Calculated properties

According to N12, Sc$_{2}$AlO (P6$_{3}$/mmc, No. 194) has a formation energy from the elements of -1.66 eV/atom. At the DFT (r2SCAN) level, ordered MgSe$_{0.5}$Te$_{0.5}$ (R-3m, No. 166) (-0.5% [1-100] uniaxial strain) shows a cell parameter a of 4.023 Å, a length of lattice vector c of 19.82 Å, a ρ$_{calc}$ of 4.564 g cm⁻³, an average nearest-neighbor distance of 2.815 Å, a shortest Se–X distance (X in the first shell) of 2.782 Å and a longest Se bond length in the first coordination shell of 2.795 Å. According to vdW-DF, SrPdO$_{3}$ (C2/m, No. 12) (remark: doubtful) has an electron effective mass of 1.57 m₀. According to r2SCAN+D3(BJ), Rb2RuO2Cl4 (I4/mmm) (on the lattice of Cs2RuO2Cl4) has a calculated E$_{g}$^dir of 1.641 eV. At the WC level, TiIrAl5 (P4/mmm) shows a density of states within about 0.2 eV of the Fermi energy of 0.443 states/eV per atom. According to r2SCAN+rVV10, TiTaO$_{4}$ (I4$_{1}$md, No. 109) has a formation energy from the elements of -3.20 eV/atom. According to DFT (r2SCAN), Ti$_{3}$AlC$_{2}$ MAX phase has a bulk resistivity at room temperature of 16.9 uOhm cm. As measured, it has a resistivity of 39 μΩ cm (polycrystal, 95.3% dense, pressureless sintered). According to PET-OMat-S (machine-learned potential), Cs$_{2}$Sn$_{2}$Te$_{5}$S (P1, No. 1) has a formation energy from the elements of -0.53 eV/atom.